Calculated properties

CaSi2O5 (space group P-1), In substituting for Si (site 5 of 5), 1 in 8
functional: PBEsol
total spin magnetic moment of the cell: 1 μ_B
highest spin moment of any atom: 0.431 μ_B

Cu4Mo (space group I4/mmm), (110) facet, thickness t = 3.6 Å
functional: r2SCAN
mean distance to the closest neighbouring atom: 2.428 angstrom
extent of the slab's atomic coordinates along the surface normal: 1.735 angstrom
shortest interatomic contact: 2.406 angstrom

SrCu2Al3 (space group Cmcm), Sn substituting for Al (7-fold site), 1 in 12
functional: r2SCAN
DOS within ~0.4 eV of EF: 0.208 states/eV per atom

In3GaSe4 (space group Pm)
functional: HSE06@PBE
computed minimum vertical band gap: 1.057 eV

LaAg5 (space group F-43m), neutral La vacancy, 24-atom cell
functional: HSE06
DOS within ~0.4 eV of EF: 0.421 states/eV per atom

Zr2Pt3Se10 (space group C2/m), sheet, 1 layer
functional: r2SCAN+rVV10
computed minimum vertical band gap: 0.987 eV

AlAg4La5 (space group P4/mmm)
functional: PBEsol
volume per atom: 26 A^3/atom

PtTe5 (space group Cmmm), (100) facet, thickness t = 4.1 Å
functional: r2SCAN
remark: doubtful
vacuum work function: 5.0 eV

ZrNi4Ag (space group F-43m), Au substituting for Ag, 1 in 4
functional: r2SCAN
DOS within ~0.4 eV of EF: 0.689 states/eV per atom

Al3Cu2NiY3 (space group P31m), neutral Al vacancy, 27-atom host supercell, chemical potentials taken from the elemental phases
functional: PBEsol
formation enthalpy: 2.3 eV

CoAuS2 (space group R-3m)
functional: PBEsol+DMFT
computed electronic band gap: 0.3 eV

SnBe2GeP4 (space group I-4)
functional: vdW-DF2
remark: doubtful: it includes the strain energy of another functional's geometry
formation energy from the elements: -0.3 eV per atom